Calculated properties

crystal  theory  d(Y–I) of the new bond in the first product [Å]  Mayer bond order (MBO) of the newly formed Y–I bond in the first product  Y Hirshfeld charge (first product) [e]  Si-Cl bond length in the second product (bond formed by the reaction) [Å]  Mayer's bond order for the new silicon-chlorine bond in the second-listed product  partial atomic charge of silicon in the second product (Hirshfeld method) [e]
gas-phase ligand exchange between YCl3 and SiH2I2 to form YCl2I and SiH2ClI  ωB97X-D3(BJ)  2.77  1.07  0.80  2.04  1.18  0.30